First-principles data

Within LDA on r²SCAN geometries, slip by 1/2[1-10] on (111) in CdS [F-43m] (in the glide set) (remark: not checked against measurements) is found to have an unstable stacking fault energy γ_usf with relaxation only normal to the slip plane of 2311 mJ/m². An O atom (neighbours Ga at 1.85 Å (which has 3 O), Ga at 1.85 Å (4 O), Zn at 1.99 Å (4 O); 3.13 Å from the defect) at an O vacancy (charge +1; the missing O was bonded to 1 Ga and 2 Zn; nearest metals Ga at 1.8 Å, Zn at 2.0 Å, Zn at 2.3 Å, Zn at 3.1 Å and Zn at 3.1 Å) in amorphous In-Ga-Zn oxide (In:Ga:Zn = 1:1:4) was studied in HSE06 on r²SCAN geometries (remark: not checked against measurements; a learned potential made the glass; this form is never the stable one in HSE06), where its ¹⁷O a_iso equals -43.9 MHz, its smallest-magnitude ¹⁷O A-tensor principal component equals -33.3 MHz, its principal ¹⁷O HFCC (middle in magnitude) equals -33.6 MHz and its principal value of A(¹⁷O) with the largest magnitude equals -64.8 MHz. Within ωB97M-V//ωB97X-D3(BJ), the dissociative (e,2e) reaction of gas-phase InH2I leading to neutral InHI and the H⁺ ion (remark: not checked against measurements) is found to have a thermochemical onset at 0 K of 16.37 eV. The reaction TiCl4 → TiCl3* + Cl* at a full inhibitor layer of bis(dimethylamino)dimethylsilane (bound by SiMe2(NMe2)2 → SiC4H12N* + C2H6N*; 1.1 per nm²), less one molecule per cell, on clean TiN(100) (1.78 nm² surface unit cell, gas-phase pressure of 10 Pa) was studied in transition-state theory on optB88-vdW//r²SCAN+rVV10 (remark: not checked against measurements; its electronic state is in doubt; with estimated vibrations), where its Arrhenius E_a of the reaction from the adsorbed state at 250 °C equals 1.20 eV, its lg(k/s⁻¹) for the reaction starting from the adsorbed state, 250 °C equals 1.5, its log10(k_−1/s⁻¹) for the reverse step at 250 °C equals 10.3 and its lg(r_f / s⁻¹) per site, reverse reaction excluded, T = 250 °C equals 1.5. a polar o-phase (Pca21) Hf0.5Zr0.5O2 (001) film with 8 layers of metal ions and vacuum on both sides ([001] polar axis, layer-by-layer Hf/Zr ordering, H2O adsorption on both faces (2 per face per 26 Å²), faces assigned by as-cut polarity) was studied in r²SCAN+rVV10 (remark: this method missed its lab check; the film left that phase as it relaxed, and what it became depends on the search; rough, as the bare film leaves this phase), where its average adsorption energy E_ads per H2O molecule, referenced to the clean slab (negative if favourable) equals -1.765 eV. Within ωB97M-V//r²SCAN+rVV10, tetrakis(dimethylamido)molybdenum adsorbed on amorphous SiO2 with 4.1×10¹⁴ OH/cm² (simulation cell cross-section 1.45 nm²) (remark: not checked against measurements; one patch of a glass that a learned potential made; the slab has a lower form) is found to have a non-dissociative adsorption energy (negative if bound) of -1.30 eV. InTe [Fm-3m] (r2SCAN structure) was studied in PBEsol + Boltzmann transport with a constant mean free path (remark: the same calculation in r2SCAN missed its lab check; without dispersion, so weakly bound layers or chains may lie too far apart), where its apparent carrier density 1/(e·abs(⟨R_H⟩)) at 295 K equals 1.74 ×10²² cm⁻³ and its carrier Hall mobility normalised to a mean free path of 1 nm at 295 K equals 3.00 cm²/(V s). A Zn atom (bonded to 4 O; 3.46 Å from the defect) at an O vacancy holding two H (charge 0; as two H on metals; the missing O was bonded to 2 In and 2 Zn; nearest metals In at 2.1 Å, Zn at 2.2 Å, Zn at 2.3 Å, In at 2.3 Å and Zn at 3.3 Å) in a-In-Zn-O (cation ratio In:Zn = 2:1) was studied in HSE06 on r²SCAN geometries (remark: such values missed their lab check; a learned potential made the glass), where its ⁶⁷Zn NQCC (C_Q) equals 38.8 MHz. HCl adsorbed on chlorinated α-Al2O3(0001), with 5.1 terminal Cl and 5.1 bridging OH per nm² (coverage 0.73 per nm², intact) was studied in r²SCAN+rVV10, where its distortion energy of the surface on adsorption equals 0.27 eV, its adsorbate contribution to the deformation energy equals 0.01 eV, its adsorbate-surface interaction energy E_int at the adsorbed geometry equals -0.47 eV, its nonlocal correlation contribution to the adsorption energy (dispersion) equals -0.17 eV, its change in zero-point vibrational energy on adsorption equals 0.05 eV and its highest harmonic vibrational frequency of the adsorbate equals 2600 cm⁻¹. gaseous Zr(nPr)Cl3 was studied in PBE0-D3(BJ), where its magnitude of the dipole moment equals 2.93 D, its HOMO level equals -7.80 eV, its calculated H-L gap equals 5.61 eV, its ZPE correction to the electronic energy equals 251.0 kJ/mol, its S⦵(298 K) equals 450 J/(mol K) and its harmonic vibrational frequency of the most intense IR band equals 406 cm⁻¹. Within harmonic transition-state theory on optB88-vdW//rev-vdW-DF2, the elementary step AlH(CH3)2Cl* + Ti(CH3)Cl2* → Ti(CH3)2Cl2* + AlH(CH3)Cl* on the Al-terminated (110) surface of γ-TiAl (remark: the same calculation in rev-vdW-DF2 missed its lab check on barriers; a bond is so stretched that an adsorbate may be little more than its pieces; close to its periodic image, so may depend on the cell's size; a lower path, on which other bonds change too, may exist; the barrier may be far too high, as the path may not begin at the reactant's lowest pose; only an estimate, as no saddle converged) is found to have a log10 of the forward rate constant in site⁻¹ s⁻¹ at 200 °C and unit coverages of 5.5, a log10 of the forward rate constant in site⁻¹ s⁻¹ at 300 °C and unit coverages of 6.8 and a log10 of the forward rate constant in site⁻¹ s⁻¹ at 400 °C and unit coverages of 7.7. NH3(ads) → NH2(ads) + H(ads) on Mo(110) at a F precoverage of 10.7 nm⁻² (cell cross-section 1.12 nm^2) was studied in harmonic transition-state theory on r²SCAN+rVV10//rev-vdW-DF2 (remark: the same calculation in rev-vdW-DF2 missed its lab check on clean surfaces' barriers; the layer has a lower arrangement that the search missed; the barrier may be too high, as the path starts above the reactants' lowest state), where its base-10 logarithm of the forward reaction rate constant in s⁻¹ at 200 °C equals 3.5, its base-10 logarithm of the forward reaction rate constant in s⁻¹ at 300 °C equals 5.0, its base-10 logarithm of the forward reaction rate constant in s⁻¹ at 400 °C equals 6.2 and its log10 of the reverse rate constant in s⁻¹ at 300 °C, per site at unit coverages equals -0.1. Within r2SCAN, substitutional tungsten (W_Ga) with additional hydrogen near the a-Al2O3/a-InGa3Zn2O8 heterointerface (0.6 Å deep in a-InGa3Zn2O8, measured from interface 1) (remark: one site in one model; includes a wider rearrangement of the stack; the passivant doesn't stay bonded at the defect; not checked against measurements) is found to have a dissociation energy for release of a free H atom, defect charge q = +3 in both initial and final states of 1.80 eV. The reaction MoCl5 → MoCl4* + Cl* at a full inhibitor layer of (dimethylamino)trimethylsilane (bound by SiMe3(NMe2) → SiC5H14N* + ½ H2; 2.0 per nm²) on clean (110) surface of tungsten (1.48 nm² surface unit cell, gas-phase pressure of 10 Pa) was studied in transition-state theory on r²SCAN+rVV10 (remark: not checked against measurements; from a constrained structure, not a true saddle; the inhibitors move aside, over an unknown barrier; with estimated vibrations), where its Arrhenius E_a of the reaction from the adsorbed state at 400 °C equals 0.27 eV, its log10 of the prefactor of the reaction from the adsorbed state in s⁻¹ at 400 °C equals 13.2, its lg(k/s⁻¹) for the reaction starting from the adsorbed state, 400 °C equals 11.2, its log10(k_−1/s⁻¹) for the reverse step at 400 °C equals 11.6 and its lg(r_f / s⁻¹) per site, reverse reaction excluded, T = 400 °C equals 4.1. gaseous Ru(NH3) (name: ammineruthenium) was studied in ωB97M-V without VV10//ωB97X-D3(BJ) (remark: a ground state's spin is unsure), where its magnitude of the dipole moment equals 5.04 D. the transition state in the aqueous oxidation of the Si-Si bond of Si(SiH3)2(OH)-SiH3 (a cluster model of silicon) by H2O2 with H3O⁺ (3 further explicit waters, etchant at 1 mol/L, its parts already together, one-step oxidation; at this point: 2 Si-O bonds form, Si-Si breaks, O-O breaks and 3 H transfers) was studied in ωB97M-V/SMD//B3LYP-D4, where its Wiberg bond index of the Si–Si bond to the leaving group equals 0.76, its IAO partial charge of the central Si equals 0.57 e, its IAO-derived partial atomic charge on the Si being displaced equals 0.43 e and its WBI(Si–O, forming) equals 0.20.